Computed values

crystal, space group, theory, result
Na2CsBP2, Cm, HSE06, "computed smallest direct band-gap energy Eg,dir 2.66 eV"
MgCo2Cl6, Pnnm, r²SCAN+U+rVV10, "computed smallest direct band-gap energy Eg,dir 3.23 eV"
RbNa(NO3)2, Cm, HSE06, "computed smallest direct band-gap energy Eg,dir 4.97 eV"
UTeO6, R-3, r2SCAN, "computed smallest direct band-gap energy Eg,dir 2.02 eV"
CsSnAs, C2/m, r²SCAN+rVV10, "computed smallest direct band-gap energy Eg,dir 0.75 eV"
FeSr2O3Br, P4/nmm, r2SCAN, "computed smallest direct band-gap energy Eg,dir 2.08 eV"
ThGeF8, Cm, r²SCAN+rVV10, "computed smallest direct band-gap energy Eg,dir 6.24 eV"
K2SrTiO4, I-4, r²SCANh, "computed smallest direct band-gap energy Eg,dir 4.84 eV; crystal density 3.01 g/cm^3; energy relative to competing phases 66 meV/atom"